Simulation summary

compound; space group; system; method; remark; result
antimony sulfide (Sb2S3); P21/m; 2D sheet, 3 ML; LDA; -; hole effective mass (harmonic mean over directions) 1.060 mₑ
InRhF6; C2/m; -; HSE12; doubtful; hole effective mass (harmonic mean over directions) 7.705 mₑ
ZrSn4S10; C2/m; sheet, 2 layers; LDA; -; hole effective mass (harmonic mean over directions) 0.342 mₑ
ordered In0.4Ga0.6P; Imm2; -; PBEsol; -; hole effective mass (harmonic mean over directions) 0.200 mₑ
NaAgGa2Se4; I-4; -; WC; -; hole effective mass (harmonic mean over directions) 0.304 mₑ
Ag2SiTe3; Cmc21; -; PBEsol; -; "hole effective mass (harmonic mean over directions) 0.461 mₑ; Voigt–Reuss–Hill shear modulus 15.58 GPa; Hill-averaged Young's modulus 42.29 GPa; Poisson's ratio ν_H in the Hill approximation 0.357; polycrystalline longitudinal sound velocity 3.449 km s⁻¹"
Mg6S4TeSe; P1; -; PBEsol; -; "hole effective mass (harmonic mean over directions) 0.628 mₑ; mixing enthalpy with respect to Cm Mg3S2Se and Cm Mg3S2Te 0.097 meV/atom"
Ba3Sr3Ta2N6; Pm; -; LAK; doubtful; hole effective mass (harmonic mean over directions) 1.393 mₑ
Sr2MgSb2; Cmc21; -; PBEsol; -; "hole effective mass (harmonic mean over directions) 0.326 mₑ; Voigt–Reuss–Hill shear modulus 19.59 GPa; Hill-averaged Young's modulus 49.09 GPa; Poisson's ratio ν_H in the Hill approximation 0.253; polycrystalline longitudinal sound velocity 3.652 km s⁻¹; transverse acoustic velocity v_T in polycrystalline form 2.100 km s⁻¹"
germanium phosphide (GeP); P-3m1; 2D sheet, 1-layer; rev-vdW-DF2; -; hole effective mass (harmonic mean over directions) 4.978 mₑ
NaAlSe2; I-42d; -; MVS; -; hole effective mass (harmonic mean over directions) 0.725 mₑ
Ga3Al2P2Sb3; Cm; -; PBEsol+D3(BJ); -; hole effective mass (harmonic mean over directions) 0.244 mₑ